Computed values

The reaction Ta(NMe2)5 → C10H29N5Ta* + H* (by C-H scission; Ta(NMe2)5 = pentakis(dimethylamido)tantalum) on bare Cu(111) (0.88 nm² cell) was studied in r2SCAN+rVV10 (remark: crowded by its periodic images), where its atoms-in-molecules (AIM) charge of the reacting Cu atom at the transition state equals 0.05 e, its atoms-in-molecules (AIM) charge of the reacting C atom at the transition state equals 0.57 e and its atoms-in-molecules (AIM) charge of the reacting H atom at the transition state equals -0.25 e.